Computed values

Compound & Symmetry & Case & Method & Result \\
\hline
Au4GaAl3 & P4/mmm & - & r²SCAN & DOS within ~0.2 eV of E$_F$ 0.323 states/eV per atom \\
Heusler VNi$_2$Al & - & - & LDA & DOS within ~0.2 eV of E$_F$ 0.965 states/eV per atom; mean carrier speed at the Fermi energy 2.284 10⁵ m/s \\
VSn$_2$S$_3$Se$_3$ & R3 & biaxially strained by +2.4% in the (0001) plane, cell otherwise fixed & HSE06+D3(BJ) & DOS within ~0.2 eV of E$_F$ 0.224 states/eV per atom; strain-induced change in total energy 13.00 meV per atom; mean biaxial stress (tension positive) 3.807 GPa \\
ordered Ba$_{0.5}$Sr$_{0.5}$Sc$_2$InGa & Amm2 & - & HISS & DOS within ~0.2 eV of E$_F$ 0.688 states/eV per atom \\
Mo6GeSi2 & P-62m & - & LDA & DOS within ~0.2 eV of E$_F$ 0.588 states/eV per atom \\
CaZnAg4 & F-43m & - & rSCAN & DOS within ~0.2 eV of E$_F$ 0.476 states/eV per atom \\
ordered TiS$_{0.5}$Se$_{0.5}$Te & P3m1 & (0001)-plane biaxial strain: -3.6% & HSE06 & DOS within ~0.2 eV of E$_F$ 0.323 states/eV per atom \\
NbAgCo3Ni & R3m & +1.5% biaxial strain in the (0001) plane, other dimensions held & r²SCAN & DOS within ~0.2 eV of E$_F$ 0.858 states/eV per atom; electron spin polarization in an energy window around E$_F$ -35.87 %; highest spin magnetic moment among all atomic sites 1.709 μB; strain-induced change in total energy 8.422 meV per atom; mean biaxial stress (tension positive) 6.650 GPa \\
Sc$_3$GeSe$_2$ & Immm & - & optB88-vdW & DOS within ~0.2 eV of E$_F$ 0.362 states/eV per atom \\
LaZnGa & Imm2 & - & HSE03+SOC & DOS within ~0.2 eV of E$_F$ 0.478 states/eV per atom \\
CdSc$_2$InN & P4/mmm & - & PBEsol & DOS within ~0.2 eV of E$_F$ 0.430 states/eV per atom; VRH shear modulus G 61.05 GPa; Hill-averaged Young's modulus 152.1 GPa; elastic stiffness constant C$_{11}$ 216.0 GPa; elastic stiffness constant C$_{12}$ 63.80 GPa; elastic stiffness constant C$_{13}$ 56.81 GPa \\
BaPtGe3 & I4mm & - & LDA (VWN) & DOS within ~0.2 eV of E$_F$ 0.358 states/eV per atom \\
Ti$_3$W$_3$Ge$_2$Si & P$\bar{6}$2m & - & HSE06 & DOS within ~0.2 eV of E$_F$ 0.484 states/eV per atom \\
Mg$_2$HfTaN$_4$ & P2/m & - & HSE06 & DOS within ~0.2 eV of E$_F$ 0.162 states/eV per atom \\
CaLaNi$_2$Si$_4$ & Amm2 & (100)-plane biaxial strain: +2% & r²SCAN & DOS within ~0.2 eV of E$_F$ 0.403 states/eV per atom; strain-induced change in total energy 8.472 meV per atom; mean biaxial stress (tension positive) 3.797 GPa \\
FeS & P4/nmm & under uniaxial strain of +1% in the [100] direction & LDA & DOS within ~0.2 eV of E$_F$ 0.533 states/eV per atom; mean carrier speed at the Fermi energy 3.070 10⁵ m/s; strain-induced change in total energy 0.370 meV per atom; uniaxial stress (+ tensile, − compressive) 0.840 GPa \\